Simulation summary

## freestanding (111)-oriented monoclinic HfO2 (P21/c) thin film with a thickness of 5 cation layers, adsorbate-free
one-shot HSE06 on r2SCAN+rVV10 orbitals and geometries results
remark: not checked against measurements; the k-mesh can miss a band edge
ionisation energy (mean of both faces): 7.93 eV
electron affinity (mean of both faces): 2.17 eV
calculated band gap (counting any surface states): 5.76 eV